Q: What does r²SCAN+rVV10 on rev-vdW-DF2 geometries give for an ordered monolayer of the phosphonic acid C18H39O3P (R-PO(OH)2 → RPO3* + H2, R = octadecyl) on bare W(110) substrate (areal density 4.72 nm⁻², 1-molecule supercell) (remark: this kind of calculation missed its lab check; such changes were mostly too negative)?
A: The ΔΦ is -1.75 eV.

Q: What does HSE06 give for an O vacancy (charge +1; the missing O was bonded to 1 In and 3 Ga; nearest metals Ga at 1.9 Å, Ga at 2.2 Å, Ga at 2.3 Å, In at 2.5 Å and Ga at 3.4 Å) in In-Ga-O in the amorphous phase (In:Ga at. ratio 1:5) (remark: not checked against measurements; a learned potential made the glass)?
A: The energy relative to the average of the two neighboring charge states (positive if this form is never stable) is 0.96 eV.

Task: estimate the HSE06 result for substitutional oxygen in cubic diamond (carbon) (charge state 0, 2 unpaired spins) (remark: from a small supercell, whose images affect the defect strongly).
Answer: separation between the oxygen atom and each of its 2 nearest carbon atoms 1.41 Å, O–C bond-stretching stiffness for each of the 2 C atoms closest to O 18.0 eV/Å², 3rd to 4th shortest O–C interatomic distance 2.01 Å and spring constant for stretching between oxygen and the 3rd to 4th closest carbon atoms 6.7 eV/Å²

Task: estimate the rev-vdW-DF2 result for the reaction cyclo[CH2CH2CH2CH2CHCH]* → cyclo[CH2CH2CH2CHCHCH]* + H* on Si-terminated C49-TiSi2(021) (axes a < c < b) (remark: not checked against measurements; the surface itself rearranges).
Answer: reaction energy with each species adsorbed separately 0.14 eV

Task: estimate the B2GP-PLYP-D3(BJ)//ωB97X-D3(BJ) result for the gas-phase electron-impact dissociative ionization e + TiClI → TiCl⁺ + I + 2e (remark: not checked against measurements).
Answer: thermochemical threshold E_th(0 K) 10.66 eV

Task: estimate the HISS result for interstitial hydrogen in hexagonal lanthanum(III) oxide (spin state with total moment 0 μB for defect charge +1 and 1 μB for defect charge 0) (remark: one charge is never the lowest (negative U); such values missed their lab check).
Answer: vertical electron photoionization energy of the defect in charge state 0 1.52 eV

Q: What does scalar-relativistic Hartree-Fock give for an isolated pair of neutral Rb and Os atoms (lowest electronic state found, head-on collision, by centre-of-mass energy) (remark: not checked against measurements; lacks spin-orbit coupling, which matters here)?
A: The apsis of the collision at 3 eV is 2.200 Å, the apsis of the collision at 10 eV is 1.796 Å, the apsis of the collision at 30 eV is 1.492 Å and the apsis of the collision at 100 eV is 1.194 Å.

Task: estimate the r2SCAN result for interstitial platinum in 4H-silicon carbide [P63mc] (ground-state structure at each charge state q) (remark: not checked against measurements).
Answer: lowest diagonal component of the elastic dipole tensor in its principal axes, for charge state +1 and a Fermi level at the valence band edge (positive if it swells the crystal) 21.3 eV, middle eigenvalue of the elastic dipole tensor, charge state +1, E_F at the valence band maximum (positive for lattice expansion) 31.1 eV and maximum eigenvalue of the elastic dipole tensor P_ij for q = +1 and E_F = E_VBM (positive = expansive) 39.8 eV

Q: What does scalar-relativistic r²SCAN give for a free pair of neutral hydrogen and hafnium atoms (pair energy minus the sum of the isolated-atom energies, lowest state found) (remark: not checked against measurements)?
A: The potential energy of interaction with the atoms 0.3 Å apart is 488.3 eV, the potential energy of interaction with the atoms 0.35 Å apart is 333.7 eV and the potential energy of interaction with the atoms 0.4 Å apart is 236.4 eV.

Task: estimate the r²SCAN+rVV10 in VASP result for AlCl3 on the monoclinic HfO2(-111) facet, hydroxylated with 2.3 terminal and 2.3 bridging OH per nm² and carrying 2.3 H2O per nm² (non-dissociative adsorption, θ = 0.76 nm⁻²) (remark: not checked against measurements; counts from the monomer, though the vapour can be largely dimers; a bond of the surface opens).
Answer: adsorption energy E_ads (negative = exothermic) -3.03 eV

Q: What does transition-state theory on optB88-vdW//r²SCAN+rVV10 give for tricarbonyl(2,3-dimethylbutadiene)ruthenium adsorbed on a full inhibitor layer of ethanol (bound by EtOH → C2H5O* + ½ H2; 4.7 per nm²), less one molecule per cell, on bare Cu(111) (1.48 nm² cell, gas at 10 Pa) (remark: not checked against measurements; with estimated vibrations)?
A: The log10 of the fractional coverage of physisorbed or chemisorbed intact molecules in equilibrium with the gas at 250 °C, not counting reactions is -7.4.

Task: estimate the r²SCAN+rVV10 result for H2 adsorbed on monolayer MoS2 (freestanding) (non-dissociative adsorption, θ = 0.72 nm⁻²).
Answer: closest nonbonded contact between adsorbate H and surface S 3.20 Å and largest change in H-H bond length on adsorption 0.001 Å